DFT results

r²SCAN gives Sn substituting for Ge in Pt₄GeSi (P4/mmm, No. 123) (1-in-4 replacement) a lattice constant a of 3.950 Å, a lattice constant c of 6.308 Å, a mean distance from the doped site to its 8 nearest neighbours of 2.669 Å and a change in volume per atom of 2.306 %.
r²SCAN gives FePt₂ (I4₁/amd, No. 141) a formation energy of -0.31 eV per atom.
r²SCAN predicts that a (001) thin film of Ta₂W (about 10 Å thick, with titanium in place of the outermost tantalum) has a work function of 3.24 eV.
r²SCAN gives Cd substituting for Ti (site 2 of 2) in TiAl₃ (I4/mmm, No. 139) (Cd doping level: 25%) a lattice constant a of 3.942 Å, a lattice constant c of 33.16 Å, a mean distance from the doped site to its 12 nearest neighbours of 2.898 Å and a change in volume per atom of 3.242 %.
r²SCAN predicts that La₄In₂O (I4/mmm, No. 139) has a volume of 30.3 Å³ per atom.
r²SCAN predicts that a neutral Ge vacancy defect in YbMgGe (Pnma, No. 62) (pure-element reservoirs, 24-atom supercell) (remark: doubtful) has a formation energy of 3.01 eV.
r2SCAN+D4+SOC gives a 2D form of InTe (R-3m, No. 166) (3-layer slab) a hole mass (harmonic mean over directions) of 6.295 m_e.
mBJ gives Hf substituting for In in AgInSiSe₄ (I-4, No. 82) (1-in-5 replacement) a net spin moment of the cell of 1 μB and a largest spin moment on one atom of 0.531 μB.
r²SCAN gives VMn₂As (Fm-3m, No. 225) a formation energy of -0.09 eV per atom.
HSE predicts that FeCoPd2 (I4/mmm) has a calculated band gap of 0.00 eV.
GGA-PBEsol predicts that the PuPt(001) surface (Cmcm, No. 63) (film 12.7 angstroms in thickness) has a surface energy of 1.41 J/m².
DFT-LDA predicts that GaAl3As2Sb2 (Cm) has a bulk modulus of 64 GPa.